OFR2 run on Ca3Zn2Si4 [C2/m] (remark: doubtful: it includes the strain energy of another functional's geometry) finished: ΔH_f = -0.5 eV/atom
r²SCAN+rVV10 run on MgNi2Ga [P4/mmm] finished: ΔH_f = -0.3 eV/atom
r2SCAN meta-GGA run on BaPd3O4 [Pm-3n] (remark: doubtful) finished: ΔH_f = -1.2 eV/atom
DFT (PBEsol) run on KMnCl3 [P4/mbm] (remark: not the ground state) finished: ΔH_f = -1.4 eV/atom; vs measured: KMnCl3 (phase not stated): formation enthalpy = -223.4 kcal/mol (298 K, solution calorimetry)
TPSS run on PtAlO4 [Pmmm] finished: ΔH_f = -1.4 eV/atom
r2SCAN meta-GGA run on MgAg2SiTe2S2 [C2] finished: ΔH_f = -0.5 eV/atom
r2SCAN meta-GGA run on Sc2Zr3C4 [C2/m] finished: ΔH_f = -0.9 eV/atom
PET-OMat-S (machine-learned potential) run on TaV3Ga2C2 [P3m1] finished: ΔH_f = -0.5 eV/atom